First-principles data

H(i) in tetragonal CaRe4Al8 in I4/mmm was studied in r²SCAN, where its single-atom hydrogen binding energy in the host equals 0.40 eV, its effective volume of one added hydrogen atom equals 1.0 Å3 and its change in total magnetic moment of the cell on adding one H atom equals 0.00 Bohr magnetons.
NaInSnO4 in Pnma was studied in r2SCAN+rVV10, where its m*_DOS,e equals 0.27 m_0, its lightest principal electron mass equals 0.25 m_0, its electron effective mass in the heaviest direction equals 0.30 m_0, its interband spacing to the next-higher band at the electron band edge equals 1.95 eV, its valence-band DOS effective mass equals 10.64 m_0 and its lowest hole effective mass in any crystal direction equals 1.01 m_0.
Within PBE, CsNi2Si2 in I4/mmm is found to have a volume per atom of 23 A^3/atom.
Within r²SCAN, Si: silicon with 1 Pt and 3 H added, in charge state +1, structure 42484d is found to have an energy change from the start of -1.03 eV.
monoclinic Sr2LuSbO6 in C2/m was studied in r²SCAN, where its magnetic moment per atom equals 0.0 Bohr magnetons per atom.
Within DD-r2SCANH with spin-orbit coupling, orthorhombic Rb2PtAs2 in Cmcm is found to have an excess of the smallest direct bandgap over the fundamental bandgap at the DD-r2SCANH level of 0.02 eV.
Within LDA, the type-B CoSi2/Si interface with 1/3 ML As in plane 2 and a doping concentration of 3 × 10²⁰ cm⁻³ is found to have a Schottky barrier to the conduction band of 0.113 eV, an interface separation work (W_sep) of 3.16 J/m2, a Fermi level depth in the slab's bands of 0.00 eV and a log₁₀ ρ_c (n-type) of -9.32 Ω cm².
orthorhombic As2O3 (arsenic trioxide) in Pna2_1 was studied in r²SCAN, where its ΔE_f equals -1.2 eV per atom. In experiments on As2O3 (phase not stated), the formation enthalpy is -656.8 kJ/mol.